First-principles data

Compound & Case & Theory & Remark & Smallest bonded F–Hf distance [Å] & max. F-Hf bond distance [Å] \\
\hline
fluorinated monoclinic HfO2(-111), with 18.3 F per nm² & surface F atom (bonded to 2 Hf; 1.4 Å below the adsorbate-free surface's top heavy atom) beside intact adsorbed Ta(NMe2)5, coverage 0.76 per nm² & r2SCAN+rVV10 & the surface is metastable, as it has a lower form; a bond of the surface opens & 2.04 & 2.15 \\